First-principles data

At the SG4 level, YMoC₂ (#194) shows a min. optical phonon freq. at Γ (imag. as negative) of 132.0 cm-1.
According to DFT-LDA, MgRhPtAu (#47) has an average DOS within approximately ±0.2 eV of the Fermi level of 1.006 states/eV per atom and an avg. Fermi velocity v_F of 3.577 10⁵ m/s.
According to hybrid DFT (HSE06), In₅Ga₂P₅As₂ (#160) (biaxial ε_∥ = -0.75%, (0001) plane) (remark: without LO-TO splitting) has an ω_max(Γ) of 374 cm-1.
According to PET-OMat-S (machine-learned potential), Ti₆PdAs₂ (#189) has a min. optical phonon freq. at Γ (imag. as negative) of 105.1 cm-1.
At the vdW-DF-cx level, SrLaAg₂Sn₂ (#164) shows an average DOS within approximately ±0.2 eV of the Fermi level of 0.453 states/eV per atom.
At the r²SCAN+SOC level, La₃AlS₆ (#156) shows an orientationally averaged effective hole mass (harmonic average) of 0.567 m₀.
At the PET-OMat-S (machine-learned potential) level, IrPt (I41/amd) shows a volume of 15.0 Å3/atom.
According to BEEF-vdW, Mg2MnHf3Ir6 (Immm) has a magnetic moment of 0.41 μB/atom.